formula; space group; system; theory; remark; result
As2Se3; C2/m; Si on Se's site, on the 4i site with 3 As neighbours at a mean 2.64 Å, in the growth that favours it most, with chemical potentials relative to the elements of -1.1 eV for Si and -0.2 eV for Se; r2SCAN+rVV10 with HSE06 band edges; not checked against measurements; "defect formation energy at the valence band maximum (q = 0) 2.46 eV; defect formation energy at the valence band maximum (q = -1) 3.15 eV; defect formation energy at the valence band maximum (q = -2) 3.27 eV; midgap formation energy 2.21 eV"
melt-quenched amorphous InGaZnO4 (quench rate 3 K/ps); -; "Ga atom (bonded to 4 O; 3.58 Å from the defect) at an O vacancy (charge +2; the missing O was bonded to 3 In; nearest metals In at 2.3 Å, In at 2.6 Å, In at 2.7 Å, Ga at 2.8 Å and Ga at 3.1 Å)"; HSE06 on r2SCAN geometries; "such values missed their lab check; a learned potential made the glass"; C_Q(⁷¹Ga) -14.3 MHz
amorphous In-Ga oxide (In:Ga = 1:1); -; "In atom (neighbours O at 2.08, 2.08, 2.10, 2.10 and 2.19 Å; nearest metal Ga at 2.93 Å; 4.74 Å from the defect) at an O vacancy (charge +1; the missing O was bonded to 1 In and 2 Ga; nearest metals Ga at 1.7 Å, In at 1.9 Å, Ga at 2.6 Å, Ga at 3.3 Å and In at 3.4 Å)"; LAK on r2SCAN geometries; "a learned potential made the glass; this form is never the stable one in HSE06"; "s-channel spin population in the atom's projector augmented-wave sphere 0.001 electrons; n_p↑ − n_p↓ within the atomic PAW sphere 0.002 electrons; atomic d spin population ρ_d within the PAW radius 0.001 electrons"
monoclinic (P21/c) ZrO2 with Sm on 6.25% of the cation sites and compensating vacancies on 1.56% of the O sites; -; stress-free, one quasi-random Zr30Sm2O63 cell; HSE06 on r2SCAN+rVV10 geometries; "not checked against measurements; 4f levels left out"; "energy of the highest filled state with respect to the polar Pca2_1 phase's, with the anions as the alignment reference 0.02 eV; conduction band minimum relative to that of the polar Pca21 phase (aligned at the anions) 0.45 eV"
gas-phase DEA pathway of RuCl2(CO)3 with RuCl2(CO)2⁻ as the ionic fragment and CO as the neutral fragment; -; -; r2SCAN-D4//ωB97X-D3(BJ); not checked against measurements; thermochemical onset at 0 K -1.69 eV
pristine copper (111) substrate; -; F atom (bonded to 3 Cu of the surface) of adsorbed atomic F, coverage 1.14 × 10¹⁴ cm⁻²; r2SCAN+rVV10; -; "smallest r(F–Cu) to a substrate atom 2.05 Å; max. F-Cu bond length (adsorbate-substrate) 2.07 Å; Δz above the uppermost heavy atom of the adsorbate-free surface 1.4 Å"
amorphous In-Zn oxide (In:Zn = 1:3); -; "In atom (bonded to 6 O; 2.72 Å from the defect) at interstitial H (charge -1; as a hydroxyl; nearest metals Zn at 2.6 Å, In at 2.7 Å, In at 2.8 Å, Zn at 2.9 Å and Zn at 2.9 Å)"; LAK on r2SCAN geometries; "such values missed their lab check, which had only other elements; a learned potential made the glass; it may ionize in a larger cell; metals trap two of the electrons, and in HSE06 such forms are almost never as stable as charge +1"; QCC C_Q for In-115 304 MHz
the gas-phase reaction Hf(NHtBu)(NMe2)3 → Hf(NH2)(NMe2)3 + Me2C=CH2; -; -; ωB97M-V//PBE0-D3(BJ); not checked against measurements; "ΔrH(298 K) 69.7 kJ/mol; ΔG (298 K, 1 bar) 9 kJ/mol; ΔG (500 K, 1 bar) -34 kJ/mol; ΔG (700 K, 1 bar) -77 kJ/mol"
clean (110) surface of tungsten; -; "bis(ethylbenzene)molybdenum adsorbed on a full inhibitor layer of acetylacetone (enol) (bound by Hacac → C5H7O2* + ½ H2; 2.7 per nm²), less one molecule per cell,, 1.48 nm² surface unit cell"; transition-state theory on r2SCAN+rVV10; "not checked against measurements; with estimated vibrations"; "activation energy for molecular desorption from the Arrhenius equation at 250 °C 1.31 eV; log10(A_des / s⁻¹) for molecular desorption at 250 °C 19.9; base-10 logarithm of the rate constant for desorption of the intact molecule in s⁻¹ at 150 °C 4.3; base-10 logarithm of the rate constant for desorption of the intact molecule in s⁻¹ at 250 °C 7.3; base-10 logarithm of the rate constant for desorption of the intact molecule in s⁻¹ at 350 °C 9.3"
Zr2Al2O7 in non-crystalline form; -; reaction Zr-O + H2O → Zr-OH + H-O of one molecule with one Zr-O bond, one bond chosen for a low-lying TS, d(Zr–O) = 2.18 Å, ∠Zr–O–Zr = 104° and 133° from this bond, 6 O on the attacked Zr, 3 Zr on the leaving O; r2SCAN on r2SCAN+rVV10 geometries; "barely checked against measurements; a learned potential made the glass; other bonds change too; probably about 0.2 eV too low, to judge by coupled cluster on molecules; the search is unsure in glasses with a metal; includes the molecule's move from another atom, where it may react more easily; next to no barrier is left with zero-point energy; the attacked bond doesn't fully break; a higher saddle may lie on the way"; activation energy relative to the molecule's lowest-energy state next to the bond 0.01 eV
surface decomposition of SiH2* to SiH* + H* on the Si termination of NbSi2(10-12); -; -; RPBE//rev-vdW-DF2; not checked against measurements; ΔE_r (each adsorbed species calculated separately) -0.31 eV
surface decomposition of SiH2I2* to SiHI2* + H* on the Si termination of CoSi2(111); -; -; harmonic transition-state theory on RPBE//rev-vdW-DF2; the saddle is mainly another motion than the bond's breaking; "log10 of the reverse rate coefficient in s⁻¹ per surface site at 300 °C, for unit coverages of the reacting species 2.4; log10 of the reaction probability per incident gas molecule at 300 °C -9.0"
cubic boron nitride; -; B on the N site (BN), minimum-energy configuration at every charge state; HSE06; not checked against measurements; "ε(-1/-2) − E_VBM at ΔV/V = -1.5% (hydrostatic) 3.902 eV; ε(-1/-2) − E_VBM at ΔV/V = +1.5% (hydrostatic) 3.840 eV; thermodynamic transition level -1/-2 above the valence band edge for -2% biaxial strain on (001), in the most stable defect orientation 3.944 eV; thermodynamic transition level -1/-2 above the valence band edge for +2% biaxial strain on (001), in the most stable defect orientation 3.733 eV; defect level E(-1/-2) − E_v in the most stable orientation, uniaxially stressed along [110] to +1% strain 3.831 eV"
gas-phase ion-pair formation e⁻ + InBr3(NCMe) → InBr2(NCMe)⁺ + Br⁻ + e⁻; -; NCMe: acetonitrile; B2GP-PLYP-D3(BJ)//ωB97X-D3(BJ); not checked against measurements; thermochemical onset at 0 K 6.69 eV
amorphous Al2O3 with 7.2 OH/nm²; -; "MoCl5 adsorbed on a full inhibitor layer of HCOOH (bound by HCOOH + OH* → CHO2* + H2O; 4.5 per nm²), less one molecule per cell,, 1.11 nm² periodic slab, gas held at 10 Pa"; transition-state theory on rev-vdW-DF2//r2SCAN+rVV10; "not checked against measurements; one patch of a glass that a learned potential made; the slab has a lower form; with estimated vibrations"; common logarithm of the fraction of sites occupied by the intact molecule at equilibrium at 400 °C, disregarding reactions -3.7
Cl-terminated Si(001)-(2×1) except at the reaction site; -; "reaction SiCl2(g) → SiCl2* (addition to dangling bonds; the Si atom bridges the two sites) at the two atoms of one dimer (bare Si and bare Si), surface cell area 2.36 nm²"; r2SCAN+rVV10; the saddle may be that of another motion; "Si-Si distance at the transition state (a bond that the reaction forms, shorter of two) 2.33 Å; Si-Si distance at the transition state (a bond that the reaction forms, longer of two) 3.44 Å; lower bound on the TS imaginary frequency 33 cm-1"
the gas-phase ion-pair formation e⁻ + WF2 → WF⁺ + F⁻ + e⁻; -; -; ωB97M-V//ωB97X-D3(BJ); "not checked against measurements; a ground state's spin is unsure"; thermochemical onset at 0 K 11.24 eV
Mo_Ti point defect 4.2 Å beneath the Al-terminated (110) surface of γ-TiAl; -; reference cell for Miller indices: 4 atoms; rev-vdW-DF2; -; "signed vertical distance of Mo above the clean slab's top atoms -4.17 Å; distance of Mo from the ideal lattice position 0.01 Å; shortest d(Mo–Ti) 2.73 Å; shortest d(Mo–Al) 2.82 Å; AIM atomic charge q_Mo -1.16 e; max. host atom displacement 0.07 Å"
vacancy-compensated Sc-doped Pca2₁ HfO2, Sc on 6.25% of cation sites and vacancies on 1.56% of O sites; -; (001) film, equibiaxial strain -1%, one SQS realization, cell contents Hf30Sc2O63; r2SCAN+rVV10; -; "mean Born dynamical charge of Sc 3.91 e; mean Born dynamical charge of Hf 5.18 e; mean Born dynamical charge of O -2.59 e"
hexagonal close-packed magnesium; -; -; RPBE; not checked against measurements; "ballistic conductance per unit area across the (0001) plane 0.773 ×10¹⁵ S/m²; ballistic conductance per unit area across the (10-10) plane 0.746 ×10¹⁵ S/m²; ballistic conductance per unit area across the (11-20) plane 0.756 ×10¹⁵ S/m²; ballistic conductance per unit area across the (10-11) plane 0.768 ×10¹⁵ S/m²; ballistic conductance per area, mean over all planes 0.775 ×10¹⁵ S/m²"
antipolar Pbca HfO2 co-doped with 6.25% Y and 6.25% Sc on the cation sublattice and charge-compensated by 3.12% vacancies on the O sublattice; -; unstressed, disorder represented by a single Hf28Y2Sc2O62 quasirandom cell; r²SCAN; not checked against measurements; "shortest lattice parameter of the pseudocubic cell 5.037 Å; intermediate pseudocubic lattice parameter 5.106 Å; longest pseudocubic axis 5.233 Å"
substitutional chlorine on the selenium sublattice of an unsupported 2H-WSe2 monolayer at 4% tensile biaxial strain; -; -; rev-vdW-DF2; -; preferred charge state when the Fermi level lies at the middle of the band gap 1 e
the reaction cyclo[C(CHCH2)CHCHCHCH]* + O* → cyclo[C(CHCH)CHCHCHCH]* + OH* on Ru(0001); -; -; optB88-vdW//rev-vdW-DF2; not checked against measurements; ΔE_r (each adsorbed species calculated separately) 0.60 eV
the gas-phase dissociative electron attachment e⁻ + SiMe3(Me-amd) → SiMe3 + Me-amd⁻; -; Me-amd: N,N'-dimethylacetamidinato; ωB97M-V//ωB97X-D3(BJ); not checked against measurements; thermochemical onset at 0 K 2.51 eV
hafnium oxide; Pca21, #29; N-vacancy pair (NO–VO), minimum-energy configuration at every charge state; HSE06; not checked against measurements; relaxation volume in charge state 0 0.5 Å³
ZnTe; F-43m; coherent twin boundary on (111), a rotation twin, under 2% tensile biaxial strain in the plane; HSE06 on r2SCAN geometries; -; change in electron potential energy across the fault in the direction of the cation face -0.002 eV
neutral Te atom interacting with a neutral W atom in vacuum; -; lowest-lying state found, central collision (b = 0), energy in the centre-of-mass frame; scalar-relativistic ωB97M-V; not checked against measurements; "distance of closest approach at 300 eV 1.000 Å; distance of closest approach at 1000 eV 0.748 Å; distance of closest approach at 3000 eV 0.551 Å"
Ir(111), with a quarter layer of O in fcc hollows (2×2); -; "C atom (in C9H15Pt; bonded to H, 2 C and Pt; one of 3 alike) of the adsorbed product of the step Pt(MeCp)Me3 → C9H15Pt* + H* (Pt(MeCp)Me3 dissociates at a C-H bond of the ring's methyl), coverage 0.98 per nm²"; PBEsol ΔSCF on r2SCAN+rVV10 geometries; "not checked against measurements; the product may have lower forms"; core-level C 1s binding-energy shift (relative to C bonded to H, 2 C and Pt in gaseous Pt(MeCp)Me3, 1.43, 1.43 and 2.33 Å from its heavy neighbours, after adding the adsorbate-free surface's work function) 0.27 eV
gaseous TaCl4(dmae)⁻; -; doublet, anion of: tetrachloro(2-dimethylaminoethoxo)tantalum; ωB97X-D3(BJ); -; "Hirshfeld charge on Ta 0.45 e; lowest Cl Hirshfeld atomic charge -0.34 e; maximum Cl partial atomic charge (Hirshfeld) -0.27 e; Hirshfeld charge on the 2-dimethylaminoethoxo ligand -0.18 e; Ta Hirshfeld spin population 0.78; lowest Hirshfeld spin population on a single Cl atom 0.01"
amorphous oxide with a metal composition of In:Ga:Zn = 10:1:1; -; "In atom (neighbours O at 2.08, 2.09, 2.14, 2.26 and 2.28 Å; nearest metal In at 3.20 Å; 2.19 Å from the defect) at an O vacancy (charge +1; the missing O was bonded to 4 In; nearest metals In at 2.2 Å, In at 2.2 Å, In at 2.3 Å, In at 2.3 Å and In at 3.4 Å)"; LAK on r2SCAN geometries; "a learned potential made the glass; it may ionize in a larger cell; this form is never the stable one in HSE06"; "s-channel spin population in the atom's projector augmented-wave sphere 0.012 electrons; n_p↑ − n_p↓ within the atomic PAW sphere 0.013 electrons; atomic d spin population ρ_d within the PAW radius 0.005 electrons"
hexagonal lanthanum oxide; -; vacancy-vacancy pair (VO–VO), charge +1, spin 1/2, on the O site with 6 La at a mean 2.73 Å and the O site with 4 La at a mean 2.39 Å, about Cs symmetry, nucleus: La with 6 O at 2.32 to 2.76 Å, 6.82 Å from the atom with the most spin, mean of 2 alike; DD-PBE0 on HSE06 geometries; "hardly checked against measurements for such a metal; the orbital term is left out, and may be large; the isotropic part lacks core polarization"; "isotropic hyperfine constant a_iso of ¹³⁹La 106 MHz; ¹³⁹La dipolar hyperfine term A_dip (A∥ = A_iso + 2A_dip) 15.5 MHz"
L21 InCu2Sc; -; geometry optimized at the r²SCAN level; LAK; -; average carrier speed at the Fermi level 6.76 ×10⁵ m/s